{"compound": "MnFe2Ni9", "space_group": "P-3m1", "method": "PET-OMat-S (machine-learned potential)", "remark": "without LO-TO splitting", "highest zone-center phonon [cm⁻¹]": 292}
{"compound": "Li5InP", "space_group": "P4/mmm", "method": "PET-OMat-S (machine-learned potential)", "remark": "without LO-TO splitting", "highest zone-center phonon [cm⁻¹]": 451}